Computed values

carbon disulphide [Cmce]
functional: rVV10
lowest zone-centre optic mode frequency (negative when imaginary): 40.18 cm⁻¹

CsLiInBi [R3m]
functional: GGA-PBEsol
lowest zone-centre optic mode frequency (negative when imaginary): 46.27 cm⁻¹

Na$_{2}$LiRhH$_{6}$ [P$\bar{3}$m1]
functional: GGA-PBEsol
lowest zone-centre optic mode frequency (negative when imaginary): 133.5 cm⁻¹

MnFe$_{3}$CoNi$_{3}$ [Imm2]
functional: MACE-MPA-0 (machine-learned potential)
lowest zone-centre optic mode frequency (negative when imaginary): 129.5 cm⁻¹

NbRuMo$_{4}$ [Cmmm]
functional: HSE06 hybrid DFT
lowest zone-centre optic mode frequency (negative when imaginary): 130.8 cm⁻¹

Sb$_{4}$N$_{6}$Se [Pnnm]
functional: GGA-PBEsol
remark: doubtful: it relaxed to a cell whose proportions differ from the given one's by over 8%
lowest zone-centre optic mode frequency (negative when imaginary): -156.7 cm⁻¹

VCrP [P$\bar{3}$1m]
functional: GGA-PBEsol
lowest zone-centre optic mode frequency (negative when imaginary): 84.42 cm⁻¹

LuYAsSb [R3m]
functional: GGA-PBEsol
lowest zone-centre optic mode frequency (negative when imaginary): 107.4 cm⁻¹